{"formula": "RaCrP₂O₇", "sg": "#2", "xc": "hybrid DFT (HSE06)", "calculated VBM–CBM gap [eV]": 4.7}
{"formula": "Cu₂NbSe₄", "sg": "#111", "xc": "hybrid DFT (HSE06)", "calculated VBM–CBM gap [eV]": 0.0}
{"formula": "Sr₆Sb₂ON", "sg": "#225", "xc": "r2SCAN+rVV10", "calculated VBM–CBM gap [eV]": 0.0}
{"formula": "Li₂AgVSe₄", "sg": "#82", "xc": "hybrid DFT (HSE06)", "calculated VBM–CBM gap [eV]": 1.4}